Calculated properties

Within r2SCAN, CdHg11S12 [Pm] (remark: doubtful: it includes the strain energy of another functional's geometry) is found to have a mixing energy relative to CdS and HgS in the R3m structure of 1.055 meV per atom.